With transition-state theory on ωB97M-V//r2SCAN+rVV10, we obtain for tricarbonyl(trimethylenemethane)ruthenium adsorbed on a full inhibitor layer of 1,3-dimethylimidazol-2-ylidene (bound by IMe + H* → C5H9N2*; 0.7 per nm²) on SiOCH, modeled as methylated amorphous SiO$_{2}$ with 2.8 Si-CH$_{3}$ and 1.4 OH per nm² (1.45 nm² cell, gas at 10 Pa) (remark: not checked against measurements; one patch of a glass that a learned potential made; the slab may have a lower form; with estimated vibrations) a lg θ$_{eq}$ for molecular adsorption at 250 °C, with no reactions considered of -8.8.